Q: What does ωB97X-D3(BJ) give for gaseous LaCl3(PMe3) (name: trichloro(trimethylphosphine)lanthanum)?
A: The zero-point energy is 3.210 eV.

Task: estimate the HSE06 on r2SCAN+rVV10 geometries result for a freestanding HfO<sub>2</sub> membrane with (001) faces and 6 cation layers, derived from the tetragonal P42/nmc polymorph (planes indexed in a 3.6 Å × 3.6 Å × 5.2 Å cell, peroxide-type O adatom coverage of 1 per 25 Å² cell on each face) (remark: not checked against measurements; the bare film is only metastable; it may have no barrier to the lower form; only metastable).
Answer: energy change from the bare film (per O added as a peroxide, taking up O2, negative if favorable) 0.290 eV and change in ionisation energy from the bare film (from the bulk band edge, mean of both faces) -0.04 eV

Task: estimate the RPBE//rev-vdW-DF2 result for dissociation of adsorbed SiHCl<sub>3</sub> into SiHCl<sub>2</sub>* and Cl* on Si-terminated NbSi<sub>2</sub>(10-12) bearing 3.9 N(CH<sub>3</sub>)<sub>2</sub> per nm² (surface cell area 1.53 nm²) (remark: not checked against measurements; the surface itself rearranges; the layer rearranges into a higher form than its reference, and a lower one may exist).
Answer: reaction energy (each species adsorbed separately) 1.31 eV

Q: What does r2SCAN+rVV10 give for the reaction C=C + NH3 → C(NH2)-CH of one molecule with one C=C bond in hydrogenated a-C containing 36 atom % H (C<sub>96</sub>H<sub>54</sub> supercell) (at one 1.34 Å bond picked as typical, with the attacked C bonded to 1 H and 2 C, and the double bond's other C to 3 C at angles of 117° and 126° to the bond, at the transition state) (remark: the glass is a bond-switching model)?
A: The imaginary wavenumber with the rest of the glass held still is 1400 cm-1, the distance from the attacked C to the double bond's other C is 1.50 Å, the distance from the attacked C to the molecule's N is 1.56 Å, the distance from the molecule's N to the transferred H is 1.18 Å and the distance from the double bond's other C to the transferred H is 1.56 Å.

Q: What does LDA give for Hf-doped wurtzite ZnO with Hf on 4.17% of cation sites and charge-compensating vacancies on 4.17% of cation sites (unstressed, one Zn<sub>44</sub>Hf<sub>2</sub>O<sub>48</sub> SQS, uniform polarity inversion across the flat-layer hexagonal state) (remark: the same calculation in r2SCAN+rVV10 missed its lab check; real films switch at far lower fields)?
A: The intrinsic coercive field from the path's steepest slope (forward) is 13.1 MV/cm and the intrinsic coercive field from the path's steepest slope (backward) is 12.8 MV/cm.

Task: estimate the transition-state theory on ωB97M-V//r2SCAN+rVV10 result for the reaction O-SiHCl2* + O3 → O-SiCl2(OOOH)* (oxidant's insertion; following O-H* + SiHCl3 → O-SiHCl2* + HCl; the grafted Si is bonded to one O of the surface) on α-cristobalite SiO2(101) with 4.9 single silanols per nm² (1.63 nm² cell) (remark: not checked against measurements; one determinant describes ozone poorly).
Answer: log10 of the rate constant of crossing the barrier in s⁻¹ (from the adsorbed state, 300 °C) 5.3 and log10 of the rate constant of crossing the barrier in s⁻¹ (from the adsorbed state, 400 °C) 6.3

Task: estimate the r2SCAN + transition-state theory result for interstitial H in non-crystalline InGaZnO<sub>4</sub> (168-atom supercell, sample 4) (remark: a learned potential made the glass; the activation energy is too high, to judge by measurements).
Answer: log10 of the diffusivity's Arrhenius prefactor in cm²/s (charge +1, 100 to 400 °C) -0.1

Q: What does HSE06-D3//r2SCAN+rVV10 give for Ru(EtCp)2 adsorbed on hydroxylated wurtzite ZnO(0001), with 5.6 bridging OH per nm² (molecular adsorption, coverage 0.92 nm⁻²) (remark: not checked against measurements; the slab has an unscreened polarization field)?
A: The adsorption energy (negative if bound) is -1.17 eV.

Task: estimate the r2SCAN+rVV10 result for a free-standing ZrO<sub>2</sub> slab (parent phase: polar orthorhombic Pca21, orientation: (101), cation layers: 7) (polar axis along c, clean surfaces) (remark: not checked against measurements; it may have no barrier to the lower form; only metastable; the k-mesh can miss a band edge).
Answer: electron affinity (from the bulk band edge, polarization's positive face) 1.19 eV

Q: What does PBEsol ΔSCF on r2SCAN+rVV10 geometries give for a surface Ni atom (bonded to 9 Ni, and to O and C of the adsorbate; 0.1 Å above the adsorbate-free surface's top heavy atom; one of 2 alike) beside reacted Mo(CO)6 (split into C5MoO5 (on Ni) and CO (on Ni)) on bare (111)-oriented nickel surface (at a coverage of 1.20/nm²) (remark: its lab check passed, but had no case like this; its calibration, in a metal, may not carry over; other products may be lower; about the mean of a spin-split line)?
A: The core-level Ni 2p3/2 binding energy (from the Fermi level, calibrated to one measured line) is 851.87 eV.

Task: estimate the RPBE on r2SCAN geometries result for Zn diffusing interstitially in Ni<sub>2</sub>Si (dinickel silicide) (space group Pnma) (c > a > b) (remark: not checked against measurements).
Answer: migration barrier (along [010]) 0.75 eV, migration barrier (in all three dimensions) 1.04 eV, solution energy at the highest saddle (against bulk Zn) 4.23 eV, energy of the true interstitial above the lowest form, where it takes a host atom's site 0.58 eV and migration barrier as a true interstitial, never resting on a host atom's site 0.48 eV

Q: What does rev-vdW-DF2 give for an ordered monolayer of the sulfonic acid C18H38O3S (R-SO3H → RSO3* + H*, R = octadecyl, H* on a surface anion) on clean AlN(10-10) (Γ = 3.24 molecules nm⁻², 1/cell) (remark: not checked against measurements)?
A: The reaction energy per molecule (from the uncoated surface and the gas, negative if favourable) is -6.33 eV and the reaction energy per area (from the uncoated surface and the gas, negative if favourable) is -20.5 eV/nm².

Task: estimate the RPBE on r2SCAN+rVV10 geometries result for a shorted capacitor of polar (Pca21) Hf0.5Zr0.5O2 (001) between W(110) electrodes (8 cation planes thick, ordered alloy, bcc W strained to fit the film, abrupt single-domain model, polarization counted from cubic fluorite, with V in place of all the outermost cations and 1/2 O added for each outermost cation at its top interface) (remark: not checked against measurements; sensitive to spin).
Answer: difference between the polarities in the two interfaces' mean electron barrier (polarized up minus down) 0.03 eV

Q: What does r2SCAN on r2SCAN+rVV10 geometries give for a surface Si atom (bonded to 3 Si, and to Cl and Mo of the adsorbate; 0.4 Å below the adsorbate-free surface's top heavy atom) beside reacted MoCl5 (split into Cl3Mo (on Si) and 2 × Cl (on Si)) on bare Si(100) p(2×2) surface with tilted dimers (at a coverage of 0.85/nm²) (remark: other products may be lower)?
A: The Bader charge of Si (ground state) is 0.22 e and the Bader charge of Si (with the core hole, counting its charge) is -0.77 e.

Q: What does detailed balance with unit sticking on optB88-vdW//rev-vdW-DF2 give for cyclo[CH<sub>2</sub>CH<sub>2</sub>CH<sub>2</sub>CHCH]* on Al/Ru-terminated RuAl(110) (remark: the same calculation in rev-vdW-DF2 missed its lab check on binding energies)?
A: The log10 of the desorption rate constant in s⁻¹ (200 °C) is 3.7, the log10 of the desorption rate constant in s⁻¹ (300 °C) is 6.1 and the log10 of the desorption rate constant in s⁻¹ (400 °C) is 7.7.

Q: What does harmonic transition-state theory on RPBE//rev-vdW-DF2 give for N<sub>2</sub>H<sub>4</sub>* dissociation to 2 NH<sub>2</sub>* on Ir(211) with 1.6 ethylcyclopentadienyl (EtCp) per nm² (surface cell area 1.82 nm²)?
A: The log10 of the forward rate constant in s⁻¹ (200 °C) is 12.4, the log10 of the forward rate constant in s⁻¹ (300 °C) is 12.6, the log10 of the forward rate constant in s⁻¹ (400 °C) is 12.7 and the log10 of the backward rate constant in s⁻¹ (300 °C, per site at unit coverages) is -9.9.

Task: estimate the TASK result for interstitial O near the interfaces of Hf<sub>0.5</sub>Zr<sub>0.5</sub>O<sub>2</sub> over SiO<sub>2</sub> on Si(001) (6.5 Å into the Si from interface 1, the upper (001) face of Si against SiO2, bonded to 2 Si at charge 0) (remark: one site in one model; shallow levels aren't counted).
Answer: stable charge across the gap of Si 0.00 e

Task: estimate the r2SCAN-D4//ωB97X-D3(BJ) result for the gas-phase ion-pair formation e⁻ + LaCp2H → LaCpH⁺ + Cp⁻ + e⁻ (remark: not checked against measurements).
Answer: thermochemical threshold energy at 0 K 7.44 eV

Task: estimate the HSE06 result for Cr in an interstitial position in clausthalite (lead(II) selenide) (remark: a lower state may be missing; spin-orbit coupling matters here, and is left out; less sure for a partly filled d or f shell; a charge may not be stable; this method missed its lab check).
Answer: transition level above valence band (+2/+1) 0.21 eV and transition level below conduction band (+2/+1) 0.51 eV

Task: estimate the RPBE//r2SCAN+rVV10 result for the reaction GeCl3* + H* → GeCl2* + HCl(g) (elimination from an adsorbed fragment; the group's Cl leaves with the other site's H) at neighbouring atoms of two dimers in one row (Ge-GeCl3 and Ge-H) on Ge(001)-(2×1):H surface, apart from the reacting sites (2.56 nm² surface cell) (remark: not checked against measurements; its electronic state is in doubt).
Answer: activation barrier 1.75 eV

Q: What does LAK + Landauer transport give for Ni at the Σ5 (001) twist grain boundary in bcc Mo (substituting for Mo, 2.01 solute atoms per nm²) (remark: the same calculation in r2SCAN missed its lab check on pure metals' clean boundaries; may not be converged)?
A: The specific resistance added to the clean boundary's is -0.080 fΩ m², the specific resistance is 1.10 fΩ m², the mean electron reflection probability is 56.9 % and the Landauer conductance per area is 0.5151 ×10¹⁵ S/m².

Task: estimate the r2SCAN on r2SCAN+rVV10 geometries result for a V atom (in Cl2OV; bonded to O and 2 Cl, and to 3 O of the surface) of the adsorbed product of the step O-H* + VOCl3 → O-VOCl2* + HCl on hydroxylated α-Al<sub>2</sub>O<sub>3</sub>(0001) termination with 15.3 μ-OH/nm² (at a coverage of 0.73/nm²) (remark: the product may have lower forms; less sure, as electrons probably drifted into a level that the hole pulls down).
Answer: Bader charge of V (with the core hole, counting its charge) 1.82 e and adsorbate's gain of Bader electrons with the core hole (which overstates the charge transfer) 0.67

Q: What does r2SCAN-D4//ωB97X-D3(BJ) give for the gas-phase dissociation RhCp(vtms) → Rh(vtms) + Cp (vtms: vinyltrimethylsilane) (remark: not checked against measurements)?
A: The bond dissociation energy at 0 K is 3.63 eV.

Q: What does r2SCAN+rVV10 give for the reaction Si-O + CH3OH → Si-OCH3 + H-O of one molecule with one Si-O bond in phosphosilicate glass with one P to eight Si (modelled as Si32P4O74) (at one 1.63 Å bond picked for a low transition state and for a low product, with the attacked Si bonded to 4 O, and the leaving O to 2 Si at an angle of 126° to the bond, with the molecule beside it, before it reacts) (remark: the glass is a bond-switching model)?
A: The Bader charge of the attacked Si is 3.26 e, the Bader charge of the leaving O is -1.63 e, the Bader charge of the molecule's O is -1.17 e and the Bader charge of the transferred H is 0.61 e.

Q: What does BEEF-vdW on rev-vdW-DF2 geometries give for an ordered monolayer of the carboxylic acid C12H24O2 (R-COOH → RCOO* + H*, R = undecyl, H* on a surface anion) on bare rutile TiO2(110) (3.49 molecules per nm², 2 per cell) (remark: this kind of calculation missed its lab check; sensitive to the slab's thickness; such changes were mostly too negative)?
A: The change in work function on coating (the step in the vacuum level, with no band bending) is -1.12 eV.

Task: estimate the r2SCAN result for a Si substitutional paired with a C self-interstitial in cubic diamond (carbon) (charge +1, C1 but nearly Cs symmetry, local vibrational mode: the 2nd highest of 3).
Answer: isotope shift of the harmonic wavenumber (¹³C in place of ¹²C at the defect's C) -29.0 cm-1

Task: estimate the r2SCAN+rVV10 result for the etch step *TaOF + *F → TaOF2(g) (the Ta is an adatom, and takes F from the terrace) on Ta(110) with its terrace covered by 3.3 F per nm² (1.23 nm² surface cell).
Answer: Bader charge of the reacting F atom at the transition state -0.80 e

Task: estimate the HSE06 on r2SCAN+rVV10 geometries result for tetragonal (P42/nmc) Hf0.75Zr0.25O2 with uncompensated vacancies on 6.25% of the O sites (stress-free, one quasi-random Hf24Zr8O60 cell) (remark: not checked against measurements).
Answer: calculated band gap (counting any defect levels) 1.31 eV

Task: estimate the RPBE on r2SCAN+rVV10 geometries result for a capacitor at V = 0 (film: wurtzite ZnO (0001), both electrodes: VN (111) with V termination) (single-domain model, film thickness of 8 cation planes, VN (rock salt) epitaxially strained to the film) (remark: not checked against measurements; an electrode reconstructed; an interface reacted; carriers spilled into the film in r2SCAN+rVV10, so barriers and fields reflect a pinned band edge, not the interface).
Answer: out-of-plane electric field in the film (negative if it opposes the polarization) 5.9 MV/cm

Q: What does ωB97M-V//ωB97X-D3(BJ) give for gas-phase protolytic ligand exchange between WBr5 and (CH3)2NNH2 forming W(CH3N(CH3)NH)Br4 and HBr?
A: The Eckart tunneling factor at the highest transition state (100 °C) is 1, the Eckart tunneling factor at the highest transition state (200 °C) is 1, the Eckart tunneling factor at the highest transition state (300 °C) is 1 and the Eckart tunneling factor at the highest transition state (400 °C) is 1.

Q: What does transition-state theory on r2SCAN+rVV10 give for the etch step CH3F(g) → CH3 (on 1 O) + F (on 2 Ga), with the surface's Ga-O parted (CH3F breaking its C-F bond) on adsorbate-free β-Ga<sub>2</sub>O<sub>3</sub>(010) (1.37 nm² surface cell) (remark: not checked against measurements; the surface is metastable, as it has a lower form)?
A: The log10 of the rate of crossing the barrier in s⁻¹ (from the gas at 1 Torr, per free site, 250 °C) is -3.7, the log10 of the rate of crossing the barrier in s⁻¹ (from the gas at 1 Torr, per free site, 600 °C) is -1.3, the log10 of the rate constant of crossing the barrier in s⁻¹ (from the adsorbed state, 25 °C) is -11.2, the log10 of the rate constant of crossing the barrier in s⁻¹ (from the adsorbed state, 250 °C) is -1.3 and the log10 of the rate constant of crossing the barrier in s⁻¹ (from the adsorbed state, 600 °C) is 4.1.

Q: What does HSE06 give for polar orthorhombic Hf<sub>0.75</sub>Zr<sub>0.25</sub>O<sub>2</sub> (space group 29) with cation-site Gd at 6.25% and compensating O vacancies on 1.56% of the O sublattice (at zero stress, single quasirandom Hf<sub>23</sub>Zr<sub>7</sub>Gd<sub>2</sub>O<sub>63</sub> supercell without domain walls, tensor axes: 1 long axis, 3 along P (P = 0 in fluorite)) (remark: not checked against measurements)?
A: The elastic constant C44 is 90 GPa, the elastic constant C55 is 77 GPa and the elastic constant C66 is 116 GPa.